First-principles data

Q: What does r2SCAN give for Hf4Zr4CN7 [Cm]?
A: The unit-cell parameter a is 5.598 Å, the length of lattice vector b is 3.232 Å and the unit cell dimension c is 21.24 Å.

Task: estimate the HSE06 result for Mg3MoO6 [R-3].
Answer: unit-cell parameter a 8.590 Å and unit cell dimension c 10.12 Å

Q: What does r2SCAN give for Hg substituting for Au (site 1 of 4) in Mg2Au9Zn [P4/mmm] (1 in 18)?
A: The unit-cell parameter a is 4.083 Å, the unit cell dimension c is 12.41 Å, the average distance from the dopant site to its 12 nearest neighbors is 2.906 Å and the volume change per atom is 0.935 %.

Q: What does r2SCAN give for an antimony-for-silicon substitution in tetragonal yttrium disilicide (1/36 substitution)?
A: The unit-cell parameter a is 3.961 Å, the unit cell dimension c is 14.94 Å, the average distance from the dopant site to its 3 nearest neighbors is 2.656 Å and the volume change per atom is 1.879 %.